Calculated properties

Q: What does r2SCAN ΔSCF on r2SCAN+rVV10 geometries give for a Si atom (bonded to 2 Cl, and to 2 Si and 2 Ti of the surface) of intact adsorbed SiCl2 on clean C54-TiSi2(001) (coverage 0.64 per nm²) (remark: its lab check passed, but had no case like this; the thin slab distorts; the surface is metastable, as it has a lower form; at best metastable, as a reacted form is lower)?
A: The core-level Si 2p3/2 binding energy (from the Fermi level, calibrated to one measured line) is 100.48 eV, the core-level Si 2p3/2 binding-energy shift (relative to the substrate's own line) is 1.51 eV, the initial-state part of the Si 2p3/2 shift (relative to the substrate's own line) is 1.50 eV and the final-state (screening) part of the Si 2p3/2 shift (relative to the substrate's own line) is 0.01 eV.

Task: estimate the HSE06 ΔSCF on r2SCAN+rVV10 geometries result for a surface Si atom (bonded to 3 Si, and to Cl of the adsorbate; 1.6 Å below the adsorbate-free surface's top heavy atom) beside reacted BCl3 (split into BCl2F (with F from the slab, with no bond to the surface) and Cl (on Si)) on Si(111), with one F on each top Si atom (coverage 0.87 per nm²) (remark: its lab check passed, but had no case like this; an idealized termination; other products may be lower).
Answer: core-level Si 2p3/2 binding energy (from the vacuum level of the adsorbate-free surface, calibrated to one measured line) 106.87 eV and core-level Si 2p3/2 binding-energy shift (relative to the substrate's own line) 0.69 eV

Q: What does HSE06 ΔSCF on r2SCAN+rVV10 geometries give for a Si atom (in C4H12N2Si; bonded to H and 2 N, and to N of the surface) of the adsorbed product of the step N-SiH(NMe2)2* + H → N-SiH(NMe2)(NMeCH2)* + H2 (earlier: SiH(NMe2)3 binds at N-H and loses NMe2 as HNMe2) on (0001) surface of β-Si3N4 with NH2 and NH coverages of 6.0 and 6.0 nm⁻² (coverage 0.67 per nm²) (remark: its lab check passed, but had no case like this; the product may have lower forms)?
A: The core-level Si 2p3/2 binding energy (from the vacuum level of the adsorbate-free surface, calibrated to one measured line) is 105.18 eV and the core-level Si 2p3/2 binding-energy shift (relative to the substrate's own line) is 0.50 eV.

Task: estimate the r2SCAN ΔSCF on r2SCAN+rVV10 geometries result for a Si atom (in C2H6ClSi; bonded to 2 C and Cl, and to O of the surface) of reacted SiMe2Cl2 (split into C2H6ClSi (on Hf and O) and Cl (on Hf)) on surface-hydroxylated m-HfO2(-111) (2.3 OH_t and 2.3 OH_br per nm²) (coverage 0.76 per nm²) (remark: its lab check passed, but had no case like this; other products may be lower).
Answer: core-level Si 2p3/2 binding energy (from the vacuum level of the adsorbate-free surface, calibrated to one measured line) 106.63 eV